First-principles data

r2SCAN gives rhombohedral Sc3RhS6 (space group R-3) an in-plane (ab) hole effective mass of 1.1 m_0 and a hole mass parallel to the c-axis of 0.93 m_0.
r2SCAN predicts that monoclinic K2AcNpO6 (space group P21/c) has a hole effective mass at 6° from [10−1] of 1.5 m_0, a valence-band hole effective mass at an angle of 26° to the reciprocal axis a* of 1.6 m_0 and an effective mass of holes in the b direction of 1.9 m_0.
r2SCAN+rVV10 gives monoclinic K2TlNpCl6 (space group P21/c) a mh* along a of 14 m_0 and an effective mass of holes in the b direction of 22 m_0.
r2SCAN predicts that orthorhombic MgBeB14 (space group Imma) has an effective mass of holes in the b direction of 0.51 m_0, a mh* along a of 0.93 m_0 and a hole mass parallel to the c-axis of 1.8 m_0.
r2SCAN+U predicts that triclinic AgCrF6 (space group P-1) has a hole effective mass at 5° from the normal to the ac plane of 4.3 m_0, a hole eff. mass (6° from a) of 6.5 m_0 and a valence-band hole effective mass at an angle of 5° to c of 8.6 m_0.
r2SCAN gives hexagonal Pb7Cl2F12 (space group P-6) an in-plane (ab) hole effective mass of 13 m_0 and a hole mass parallel to the c-axis of 2.4 m_0.
r2SCAN predicts that hexagonal SrCdOSe (space group P63mc) has an in-plane (ab) hole effective mass of 0.74 m_0 and a hole mass parallel to the c-axis of 2.8 m_0.
r2SCAN+U gives monoclinic Sr2NbMoO6 (space group P21/c) an effective mass of holes in the b direction of 1.5 m_0 and a mh* along a of 1.6 m_0.
r2SCAN+rVV10 predicts that monoclinic USe2Cl2 (space group C2/m) has a valence-band hole effective mass at an angle of 2° to the reciprocal axis a* of 48 m_0.
r2SCAN+U predicts that trigonal La3Ga2CrO9 (space group P-3m1) has an in-plane (ab) hole effective mass of 4.1 m_0 and a hole mass parallel to the c-axis of 5.2 m_0.
r2SCAN+rVV10 gives monoclinic Ra2VS4 (space group P21/m) a hole mass 18° off the ab-plane normal of 16 m_0, an effective mass of holes in the b direction of 20 m_0 and a hole eff. mass (18° from a) of 27 m_0.
r2SCAN+rVV10 gives orthorhombic Tl4IBr3 (space group Cmmm) a hole mass parallel to the c-axis of 0.33 m_0, a mh* along a of 0.37 m_0 and an effective mass of holes in the b direction of 0.56 m_0.